DFT results

formula & space group & system & theory & remark & result \\
\hline
Ta$_{5}$MoC$_{6}$ (tantalum molybdenum carbide) & C2/m, no. 12 & - & DFT-PBEsol & - & formation energy from the elements -0.56 eV per atom \\
Ga$_{3}$AsSb$_{2}$ & P3m1, no. 156 & - & revPBE & doubtful & N(E) within ~0.4 eV of E$_{F}$ 0.052 states/eV per atom \\
VOBr & Pmmn, no. 59 & free-standing 2D crystal, 1-layer slab & PBE+D3(BJ) & - & N(E) within ~0.2 eV of E$_{F}$ 0.776 states/eV per atom; spin polarisation near the Fermi level 100 %; largest local spin magnetic moment μ$_{spin}$ 1.498 μB \\
Fe & Fm$\bar{3}$m, no. 225 & - & DFT-PBEsol & doubtful & N(E) within ~0.2 eV of E$_{F}$ 1.627 states/eV per atom; Fermi-surface average of v$_{F}$ 3.761 10⁵ m/s \\
ZrSnS$_{4}$ (zirconium tin sulfide) & P$\bar{3}$m1, no. 164 & neutral vacancy on the S sublattice (next to 3 Zr), 24-atom cell, chemical potentials of the pure elements & SevenNet-l3i5+D3(BJ) (machine-learned potential) & - & energy of formation 3.27 eV \\
Si$_{3}$C$_{2}$Ge & Imm2, no. 44 & - & PBE+D3(BJ) & - & N(E) within ~0.2 eV of E$_{F}$ 0.134 states/eV per atom \\
intermetallic LaAg$_{2}$Mg & Fm$\bar{3}$m, no. 225 & - & DFT (r2SCAN) & - & average volume per atom 23.7 Å³ per atom \\
MgSiAs$_{2}$ & P3m1, no. 156 & - & DFT-PBEsol & - & frequency of the lowest Γ-point optical mode (negative values denote imaginary frequencies) 42.15 cm⁻¹ \\